Computed values

Within r²SCAN+rVV10, a MgI2/Sb2Te3 heterobilayer is found to have a binding energy of 10.8 meV/Å², a spacing of 3.87 Å and an interface dipole of -0.0901 eV.